Computed values

Compound & Space group & Theory & Result \\
\hline
W₄Se₇Te & Pm, No. 6 & GFN1-xTB (tight binding) & shear modulus (VRH average) 47.86 GPa; polycrystalline Young's modulus (Hill) 114.0 GPa; ν (Hill average) 0.191 \\
Ta₂Nb₄CN₂ & C2, No. 5 & PET-OMat-S (machine-learned potential) & shear modulus (VRH average) 102.3 GPa; polycrystalline Young's modulus (Hill) 269.2 GPa; frequency of the highest optical mode at Γ in the computed cell 651.6 cm^-1; ΔE_mix vs. P-31m Ta₆CN₂ and P-31m Nb₆CN₂ 0.771 meV atom⁻¹; ν (Hill average) 0.316; vL (polycrystal) 6.080 km/s \\